formula; space group; method; result
NaMgRhH6; P-31c; r2SCAN; magnetic moment 0.00 μ_B/atom
Sb8Se3S9; P-1; HSE06, with r2SCAN's spin-orbit correction; calculated cell absorber Eg 1.63 eV